DFT results

* SrRhTl3 (space group I4mm): r2SCAN ρ_calc 9.56 g/cm^3, ΔE vs. competing phases 43 meV atom⁻¹, cohesive energy of the solid 2.95 eV/atom, density of states at the Fermi level 0.48 per eV per atom
* HgBr2 (space group R-3m): r2SCAN+D4 ρ_calc 6.63 g/cm^3, ΔE vs. competing phases 28 meV atom⁻¹; vs experiment: HgBr2 (Cmc21): density = 6.11 g/cm³ (298 K)
* AcTaO4 (space group I4_1/a): r2SCAN+rVV10 ρ_calc 8.65 g/cm^3, cohesive energy of the solid 7.48 eV/atom
* NaW2O6F (space group Cc): r2SCAN ρ_calc 6.18 g/cm^3, ΔE vs. competing phases 131 meV atom⁻¹, cohesive energy of the solid 5.81 eV/atom
* Y2B3C2 (space group Cmmm): r2SCAN+rVV10 ρ_calc 4.62 g/cm^3, ΔE vs. competing phases 5 meV atom⁻¹, cohesive energy of the solid 6.77 eV/atom, density of states at the Fermi level 0.29 per eV per atom
* KNi2Se3 (space group R-3m): r2SCAN ρ_calc 4.74 g/cm^3, ΔE vs. competing phases 4 meV atom⁻¹, cohesive energy of the solid 3.59 eV/atom
* K2Ge(IO3)6 (space group P3): r2SCAN ρ_calc 4.23 g/cm^3, ΔE vs. competing phases 52 meV atom⁻¹, cohesive energy of the solid 3.05 eV/atom
* KGeIF2 (space group P21/m): r2SCAN ρ_calc 3.31 g/cm^3, ΔE vs. competing phases 62 meV atom⁻¹, cohesive energy of the solid 3.58 eV/atom
* TlBa2NbO6 (space group Fm-3m): r2SCAN ρ_calc 7.40 g/cm^3, ΔE vs. competing phases -25 meV atom⁻¹, cohesive energy of the solid 5.56 eV/atom
* LaIn3 (space group Pm-3m): r2SCAN+rVV10 ρ_calc 7.55 g/cm^3, cohesive energy of the solid 3.64 eV/atom, density of states at the Fermi level 0.57 per eV per atom
* LuSI (space group Pmmn): r2SCAN+D4 ρ_calc 5.62 g/cm^3, ΔE vs. competing phases -21 meV atom⁻¹; vs experiment: LuSI (hexagonal): density = 5.7 g/cm³ (X-ray density)
* zinc-blende SiP: r2SCAN ρ_calc 2.67 g/cm^3, ΔE vs. competing phases 425 meV atom⁻¹, cohesive energy of the solid 3.78 eV/atom, density of states at the Fermi level 0.79 per eV per atom; vs experiment: SiP (Cmc21): density = 2.4 g/cm³ (powder)